Within PBEsol, InGa2Al2As5 in I-4m2 (remark: doubtful) is found to have a mean electronic relative permittivity of 13.18 and a long-wavelength refractive index (mean over directions) of 3.631. InGaS2Te in Cc was studied in PBEsol, where its mean electronic relative permittivity equals 7.306 and its long-wavelength refractive index (mean over directions) equals 2.703. Cs2Na2TiTe4 in C222 was studied in LDA (remark: doubtful), where its mean electronic relative permittivity equals 4.512 and its long-wavelength refractive index (mean over directions) equals 2.124. Within PBEsol, moganite (SiO2) in C2/c is found to have a mean electronic relative permittivity of 2.464 and a long-wavelength refractive index (mean over directions) of 1.570. When SiO2 (amorphous) is measured, the refractive index is 1.46 (glass). When SiO2 (phase not stated) is measured, the electronic permittivity is 2.3 (from n squared).